{"compound": "B2CdO6Sr2", "space_group": "C2/m", "method": "SevenNet-0 (machine-learned potential)", "volume [Å³/atom]": 12.8}
{"compound": "HfTiPdCu", "space_group": "P4mm", "method": "r2SCAN", "volume [Å³/atom]": 16.1}
{"compound": "Al2AsSb", "space_group": "P-4m2", "system": "biaxially strained by -1.2% in the (001) plane", "method": "r2SCANh", "theoretical band gap [eV]": 1.52}
{"compound": "Ag2Sc3Zn3", "space_group": "P-62m", "method": "HSE12s", "volume [Å³/atom]": 19.6}